Calculated properties

* Si-terminated IrSi(011) slab (axes b < a < c) carrying adsorbed CH3I: RPBE//rev-vdW-DF2 (remark: the same calculation in rev-vdW-DF2 missed its lab check) ΔE_ads (negative for stable adsorption) 0.02 eV, formation energy relative to CH4(g), HI(g) and H2(g) 0.76 eV
* hydrogen interstitial in melt-quenched amorphous InGaZnO4 (3 K/ps), Δμ = 0 relative to ½H2, E_F = CBM, sample 4 with 168 atoms: HISS (remark: a learned potential made the glass; not checked against measurements) ΔE_f of the most stable configuration among the sites, q = +1 -0.57 eV, lowest formation energy over sites at charge -1, considering only hydride configurations at -1 0.50 eV, formation energy of a hydroxyl with two nearby trapped electrons at the most stable site in charge state -1 0.30 eV
* monoclinic (P21/c) Hf0.5Zr0.5O2 with La on 6.25% and Al on 6.25% of cation sites and compensating vacancies on 3.12% of O sites, 0 GPa, Hf14Zr14La2Al2O62 quasirandom supercell, single configuration: DFT (PBEsol) (remark: not checked against measurements) shortest lattice parameter of the pseudocubic cell 5.119 angstrom, intermediate-length cell edge in the pseudocubic setting 5.191 angstrom, long-axis lattice parameter of the pseudocubic cell 5.286 angstrom
* MgO (magnesium oxide), Ag_i: HSE06 hybrid DFT nearest-neighbour Ag–O distance, charge state +3 1.88 angstrom, nearest-neighbour Ag–O distance, charge state +2 1.91 angstrom, nearest-neighbour Ag–O distance, charge state +1 2.01 angstrom, nearest-neighbour Ag–O distance, charge state 0 2.16 angstrom, nearest-neighbour Ag–O distance, charge state -1 2.25 angstrom
* V_O defect in the interface region of a-SiO2 on a-InGaZnO4, interface model 2, distance to interface 2 = 6.4 Å, in a-InGaZnO4, nearest neighbors 2 × Ga, 1 × In, 1 × Zn: r2SCAN meta-GGA (remark: one site in one model; shallow levels aren't counted; includes a wider rearrangement of the stack; a lower structure may be missing) stable charge state q for any E_F in the a-InGaZnO4 gap 2 e
* hydroxylated m-ZrO2(-111) slab carrying 4.5 bridging OH per nm², reaction O-H* + HfCp2Me2 → O-Hf(C5H5)2Me* + CH4 (HfCp2Me2 = bis(cyclopentadienyl)dimethylhafnium), at a gas pressure of 10 Pa, in a 1.33 nm² simulation cell: transition-state theory on r²SCAN+rVV10 (remark: this method missed its lab check on sticking probabilities; includes a rearrangement of the surface) log₁₀ of the net reaction rate per surface site (s⁻¹) at 150 °C, side reactions ignored 4.1, log₁₀ of the net reaction rate per surface site (s⁻¹) at 250 °C, side reactions ignored 3.8, log₁₀ of the net reaction rate per surface site (s⁻¹) at 350 °C, side reactions ignored 3.0, log₁₀ of the net reaction rate per surface site (s⁻¹) at 450 °C, side reactions ignored 2.3
* lone Bi adatom on a suspended 1H-MoS2 sheet, one layer thick, where the three S columns around one ring are vacant: rev-vdW-DF2 on r²SCAN+rVV10 geometries (remark: the same calculation in r2SCAN+rVV10 missed its lab check) binding strength at the deepest site, measured from the isolated atom (positive if bound) 4.39 eV, E_TS (through-sheet penetration, free atom = 0) -1.94 eV, energy at the most stable site relative to an adatom on the pristine sheet -3.99 eV, energy change from an adatom on the pristine sheet to the transition state for crossing the sheet -1.54 eV
* reaction Ni(CH2CHCH2)(Cp)* → Ni(CH2CHCH)(Cp)* + H* on Ni(111): rev-vdW-DF2 (remark: the barrier may be too low, as DFT didn't follow the whole path) C-H bond length in the transition state (breaking bond) 1.50 angstrom, ν_imag of the transition state (magnitude, slab frozen) 456 cm^-1, Q_ads^TS (Bader, net) -0.12 e, E_ZPE(TS) − E_ZPE(IS) -0.13 eV
* amorphous HfO2 film surface with an areal OH density of 6.7/nm², reaction Hf(NMe2)4 → HfC8H24N4(H)* (in which the surface's O-H bond parts, with what it took from the surface in brackets; Hf(NMe2)4 = tetrakis(dimethylamido)hafnium) at a full inhibitor layer of ethanethiol (bound by EtSH + OH* → C2H5S* + H2O; 3.3 per nm²), at a gas pressure of 10 Pa, in a 1.19 nm² simulation cell: transition-state theory on r²SCAN+rVV10 (remark: not checked against measurements; an unconfirmed saddle; one patch of a glass that a learned potential made; the product can fall back, so it assumes a further step that takes 1 s; with estimated vibrations) log₁₀ of the net reaction rate per surface site (s⁻¹) at 150 °C, side reactions ignored -5.7, log₁₀ of the net reaction rate per surface site (s⁻¹) at 250 °C, side reactions ignored -8.6, log₁₀ of the net reaction rate per surface site (s⁻¹) at 350 °C, side reactions ignored -10.6
* cubic CoSi2 (cobalt silicide) [Fm-3m], silver interstitial migration: optB86b-vdW on r²SCAN geometries (remark: not checked against measurements; a lower path may be missing) 3D migration barrier 2.74 eV, solution energy at the highest saddle point, relative to bulk Ag 5.05 eV, migration barrier for purely interstitial diffusion, without occupying a host lattice site 3.31 eV
* short-circuited MoSi2(110)/wurtzite AlN(0001)/MoSi2(110) capacitor, 8 cation planes thick, tetragonal MoSi2 strained to fit the film, abrupt single-domain model, planes counted from the interface that the polarization points away from: r²SCAN+rVV10 (remark: not checked against measurements; an electrode reconstructed) out-of-plane polar off-centering of cations relative to anions in cation plane 7 0.59 angstrom, out-of-plane polar off-centering of cations relative to anions in cation plane 8 0.62 angstrom
* reaction of CrO2Cl2 with Si2H6 to form CrO2(SiH3)Cl and SiH3Cl in the gas phase: transition-state theory with Eckart tunneling on ωB97M-V//ωB97X-D3(BJ) (remark: not checked against measurements) log₁₀ of the rate coefficient in cm³ molecule⁻¹ s⁻¹ at 100 °C in the high-pressure limit -34.5, log₁₀ of the rate coefficient in cm³ molecule⁻¹ s⁻¹ at 200 °C in the high-pressure limit -30.3, log₁₀ of the rate coefficient in cm³ molecule⁻¹ s⁻¹ at 300 °C in the high-pressure limit -27.6, log₁₀ of the rate coefficient in cm³ molecule⁻¹ s⁻¹ at 400 °C in the high-pressure limit -25.6
* Si(001)-(2×1):H surface with SB steps of the rebonded type, bare only at the reaction site, reaction Si2H6(g) → SiH3* + SiH3* (dissociative adsorption; SiH3 goes to the Si atom and SiH3 to the Ge atom) at two neighbouring rebonded atoms at a step's foot (bare Si and bare Ge), lateral cell area of 4.73 nm²: HSE06-D3(BJ)//r²SCAN+rVV10 (remark: r2SCAN+rVV10 missed its lab check on barriers) energy barrier measured from the adsorbed state 0.36 eV, apparent barrier referenced to separated reactants -0.36 eV, barrier for the reverse reaction 2.39 eV
* MgCl2(10-14), reaction Mg(N2H4)2* + 2 Cl* → Mg vacancy + MgCl2(N2H4)2(g) at a top Mg atom (originally bonded to 5 Cl), 1.56 nm² cell: ωB97M-V//r²SCAN+rVV10 (remark: not checked against measurements) desorption energy of the volatile etch product 3.48 eV
* tetragonal GeSi3 [P-4m2], Te_Ge, ordered alloy: DD-RSH-CAM (remark: a further charge may be stable; this method missed its lab check) maximum stable charge state 2 e, lowest charge state that is stable 0.00 e
* β-phase Si3N4 (0001) surface functionalized with NH2 at 6.0 groups/nm² and NH at 6.0 groups/nm², etch step (*N)2(*NH)Si(CF3) + HCl(g) → (*N)2(*NH)SiCl + CHF3(g) (HCl replacing CF3), 1.50 nm² slab model: r²SCAN+rVV10 zero-point vibrational energy (ZPVE) correction to the barrier height from the adsorbed state -0.06 eV, zero-point energy difference, transition state minus isolated reactants -0.03 eV, ZPE correction to the reactant adsorption energy 0.03 eV, ZPE correction to the reaction energy (separated reactants → separated products) 0.16 eV
* gas-phase reaction Sb(OiPr)3 → SbH(OiPr)2 + Me2CO: ωB97M(2)//PBE0-D3(BJ) (remark: not checked against measurements) single-step barrier height in enthalpy at 298 K 173.7 kJ/mol
* cubic BAs [F-43m], tensile loading in the [111] direction, uniaxial stress state: DFT (PBEsol) true tensile stress σ at ε = 15% 29.3 GPa, true tensile stress σ at ε = 17.5% 28.7 GPa, true tensile stress σ at ε = 20% 24.7 GPa
* N2/MoSi2(112) adsorption system (tetragonal phase, Si-terminated, 16.9 Si/nm² preadsorbed), lateral cell area: 1.24 nm²: RPBE//rev-vdW-DF2 (remark: the same calculation in rev-vdW-DF2 missed its lab check on clean surfaces; the surface itself rearranges; the layer rearranges into a lower form than its reference; the layer has a lower arrangement that the search missed) ΔE_ads (negative for stable adsorption) 0.07 eV, adsorption energy relative to that on the clean surface (positive = destabilized) 0.01 eV
* isolated neutral Te–Os diatomic system, lowest-lying state found, measured from the free-atom dissociation limit: scalar-relativistic CCSD(T) (remark: not checked against measurements) interaction potential at an internuclear distance of 1 Å 313.7 eV, interaction potential at an internuclear distance of 1.1 Å 202.0 eV
* Ta2N [P-31m], Sn on N's site, the lowest of the inequivalent sites: RPBE on r²SCAN geometries (remark: not checked against measurements) dissolution energy of Sn with bulk Sn and N2 as reference states 9.40 eV
* 6.25 cat.% Sn-doped tetragonal HfO2 (P42/nmc) with 3.12% uncompensated O vacancies per O site, 0 GPa, Hf30Sn2O62 quasirandom supercell, single configuration: r²SCAN+rVV10 average QTAIM atomic charge of Sn 1.45 e, average QTAIM atomic charge of Hf 2.73 e, average QTAIM atomic charge of O -1.37 e
* intermediate in the aqueous cleavage of the Ga-O bond of Ga(OH)2(H2O)-OSn(OH)3 (a cluster model of an oxide of In, Ga, Zn or Sn, such as IGZO or ITO) by H2O2 (keeping its O-O bond), 3 further explicit waters, etchant at 1 mol/L, a path on which the metal first binds the new group; at this point: with the bond whole and a new group other than water on the metal: ωB97M-V/SMD//B3LYP-D4 Ga(central)–O(leaving) Wiberg index 0.49, intrinsic atomic orbital partial charge on the central gallium atom 1.38 e, charge of the departing O atom in the intrinsic atomic orbital basis -0.83 e
* CHCCO adsorbed on the Cu(111) surface: RPBE//rev-vdW-DF2 (remark: the same calculation in rev-vdW-DF2 missed its lab check) formation energy relative to CH4(g), H2O(g) and H2(g) 6.71 eV
* cubic zinc-blende GaN with 12.5% of the cations substituted by Mg and 12.5% by Hf, 0 GPa, Ga36Mg6Hf6N48 quasirandom supercell, single configuration: r²SCAN+rVV10 effective CN of N 3.9, mean bond length around N 1.975 angstrom
* gas-phase reaction Si(NMe2)3(OSiH3) → Si(NMe2)2(OSiH3) + NMe2: r²SCAN-D4//PBE0-D3(BJ) (remark: not checked against measurements) bond dissociation enthalpy (BDE) at 298 K 381.0 kJ/mol
* CH3CH2C(O)CHCHCHC adsorbed on the Ru(0001) surface: rev-vdW-DF2 shortest C–Ru bond length between adsorbate and surface 2.02 angstrom, shortest O–Ru bond length between adsorbate and surface 2.06 angstrom, d_max(C-C) within the adsorbate 1.53 angstrom, C-O bond length of the adsorbed species 1.32 angstrom
* amorphous Al2O3 film surface with an areal OH density of 7.2/nm², reaction [C6H5N]H* + MoO2Br2 → [C6H5N]MoO2Br* + HBr at a full inhibitor layer of aniline (bound by aniline + OH* → C6H6N* + H2O; 4.5 per nm²), less one molecule per cell,, slab cell with a surface area of 1.11 nm²: r²SCAN+rVV10 (remark: one patch of a glass that a learned potential made; the slab has a lower form) q_Bader of the reacting N atom at the transition state -1.47 e, q_Bader of the reacting H atom at the transition state 0.30 e, q_Bader of the reacting Mo atom at the transition state 2.41 e, q_Bader of the reacting Br atom at the transition state -0.42 e
* pristine W(110), reaction [C8H18O3P]H* + HfCp(NMe2)3 → [C8H18O3P]Hf(C5H5)(NMe2)2* + HNMe2 (HfCp(NMe2)3 = (cyclopentadienyl)tris(dimethylamido)hafnium) at a full inhibitor layer of octylphosphonic acid (bound by OctPO3H2 → PC8H18O3* + ½ H2; 5.4 per nm²), slab cell with a surface area of 1.48 nm²: optB88-vdW//r²SCAN+rVV10 (remark: not checked against measurements; from a constrained structure, not a true saddle) transition-state energy referenced to the reactants at infinite separation 9.14 eV, reaction barrier from the adsorbed state 9.96 eV
* the gas-phase reaction (CH3)3CNH2 → CH3C(CH3)NH2 + CH3: a collision-limit estimate on r²SCAN-D4//PBE0-D3(BJ) with Lindemann falloff (remark: not checked against measurements) upper bound on the rate constant as log10(k/s⁻¹), 300 °C, 100 Pa N2 -8.0
* gas-phase dipolar dissociation e⁻ + SbH2(SiH3) → SbH2⁻ + SiH3⁺ + e⁻: PBE0-D3(BJ)//ωB97X-D3(BJ) (remark: not checked against measurements) thermodynamic threshold (T = 0 K) 9.36 eV
* NiAl (110) surface, bare before adsorption, with 17.3 × 10¹⁴ Br atoms/cm² adsorbed, removal of one surface atom as NiBr2(g), A = 0.92 nm² per surface cell: RPBE//r²SCAN+rVV10 (remark: not checked against measurements; a rebuilt layer, which a real surface needn't reach; an upper bound) energy of removal at the most favourable site found, using surface ligands where any are needed 0.47 eV